Q: What does harmonic transition-state theory on rev-vdW-DF2 give for the reaction H2O* + O* → 2 OH* on Al/Rh-terminated RhAl(110) precovered with 6.9 Al(CH3) per nm² (1.01 nm² cell) (remark: this method missed its lab check on clean surfaces' barriers; the surface itself rearranges; the layer rearranges into a higher form than its reference, and a lower one may exist; an adsorbed state may be short-lived)?
A: The log10 of the backward rate constant in s⁻¹ (300 °C, per site at unit coverages) is 2.2.

Q: What does DFT-r2SCAN give for substitutional manganese on the boron site (Mn_{B}) in ZrB2 (P6/mmm, hexagonal) (rich limits set by the pure elements or spontaneous vacancies, ignoring other compounds) (remark: not checked against measurements; may not be converged with the cell's size)?
A: The solution energy (Zr-rich, Mn from bulk Mn) is 3.20 eV and the solution energy (B-rich, Mn from bulk Mn) is 4.79 eV.

Task: estimate the r²SCAN+rVV10 result for a shorted capacitor of wurtzite Al0.67Sc0.33N (0001) on Pt(111) and under W-ended WN(0001) (8 cation planes thick, ordered alloy with zigzag chains of the rarer cation, fcc Pt and NiAs-type WN strained to fit the film, abrupt single-domain model, polarized toward the top interface) (remark: not checked against measurements).
Answer: out-of-plane electric field in the film (negative if it opposes the polarization) -1.8 MV/cm

Task: estimate the HSE06 on r²SCAN geometries (VASP) result for O on Se's site at the I2 stacking fault on (0001) in CdSe (P63mc) (charge 0) (remark: not checked against measurements).
Answer: segregation energy (on the site nearest the fault plane, negative if bound) 0.028 eV and segregation energy (on the lowest site near the fault, negative if bound) -0.001 eV

Q: What does PBEsol on r²SCAN geometries give for substitutional hafnium on the aluminum site (Hf_{Al}) in OsAl (Pm-3m, cubic) (remark: not checked against measurements)?
A: The solution energy (against bulk Hf and bulk Al) is -0.40 eV.

Task: estimate the DFT-HSE06 result for a vanadium substitutional in diamond (C) (charge -1, spin 1, about Td symmetry, nucleus: C with 3 C at 1.49 Å and 1 V at 1.82 Å, 1.82 Å from the atom with the most spin, mean of 4 alike).
Answer: isotropic ¹³C hyperfine coupling a -14.0 MHz, axial ¹³C hyperfine coupling b (A∥ = a + 2b) 0.54 MHz, net spin on the atom (in its Voronoi cell) 0.010 electrons, net s spin on the atom (in its PAW sphere) -0.005 electrons and net p spin on the atom (in its PAW sphere) -0.030 electrons

Q: What does rev-vdW-DF2 give for adsorbed Pt atom (Pt_ad) on free-standing monolayer 1T-ZrSe2 (remark: not checked against measurements)?
A: The formation energy when neutral (from fcc Pt) is 0.89 eV.

Task: estimate the optB88-vdW//rev-vdW-DF2 result for SiH4(ads) → SiH3(ads) + H(ads) on Mo(321) at a Si precoverage of 5.4 nm⁻² (1.11 nm² cell) (remark: the same calculation in rev-vdW-DF2 missed its lab check on clean surfaces' barriers; an adsorbed state may be short-lived).
Answer: reverse activation barrier from the separately adsorbed products 0.88 eV

Task: estimate the PBEsol on HSE06 geometries result for a fluorine–fluorine defect pair (F_{O}–F_{O}) in polar orthorhombic HfO2 (Pca21, orthorhombic) (charge +1, spin 1/2, on the O site with 3 Hf at a mean 2.10 Å and the O site with 3 Hf at a mean 2.10 Å, about C1 symmetry, nucleus: Hf with 7 O at 2.06 to 2.23 Å, 3.33 Å from the atom with the most spin) (remark: hardly checked against measurements for such a metal; this charge is never the stable one; the electron may be partly the host's own; the orbital term is left out, and may be large; the isotropic part lacks core polarization).
Answer: isotropic ¹⁷⁷Hf hyperfine coupling a -6.71 MHz and axial ¹⁷⁷Hf hyperfine coupling b (A∥ = a + 2b) 2.54 MHz

Q: What does transition-state theory on ωB97M(2)//PBE0-D3(BJ) with Lindemann falloff give for the gas-phase reaction CH3CH2NH2 → C2H4 + NH3 (remark: the same calculation in ωB97M-V missed its lab check on main-group rates)?
A: The log10 of the rate constant in s⁻¹ (300 °C, in 100 Pa of N2) is -12.8.

Q: What does DFT-HSE06 give for a lithium–phosphorus defect pair (Li_{Ga}–P_{N}) in α-GaN (in its lowest form at each charge) (remark: not checked against measurements)?
A: The change in formation energy at a hydrostatic volume change of -1.5% (charge -2, Fermi level at the valence band top) is 256 meV, the change in formation energy at a hydrostatic volume change of +1.5% (charge -2, Fermi level at the valence band top) is -260 meV, the change in formation energy at -2% biaxial strain in the (001) plane (charge -2, Fermi level at the valence band top) is 399 meV, the change in formation energy at +2% biaxial strain in the (001) plane (charge -2, Fermi level at the valence band top) is -765 meV, the change in formation energy at -1% strain under uniaxial stress along [100] (charge -2, Fermi level at the valence band top) is -3 meV and the change in formation energy at +1% strain under uniaxial stress along [100] (charge -2, Fermi level at the valence band top) is -154 meV.

Task: estimate the LAK with a full core hole on r²SCAN geometries result for an O atom (neighbours Zn at 1.93 Å (which has 3 O), In at 2.19 Å (6 O), In at 2.20 Å (6 O), In at 2.32 Å (5 O); 2.56 Å from the defect) at an O vacancy (charge +2; the missing O was bonded to 2 In and 2 Zn; nearest metals Zn at 2.4 Å, In at 2.5 Å, Zn at 2.7 Å, In at 2.8 Å and Zn at 2.9 Å) in In-Zn-O in the amorphous phase (In:Zn at. ratio 1:1) (remark: such values missed their lab check; a learned potential made the glass).
Answer: shift of the onset of the O K-edge absorption (relative to the same atom without the defect) -0.19 eV and shift of the centroid of the O K-edge absorption (relative to the same atom without the defect) 0.03 eV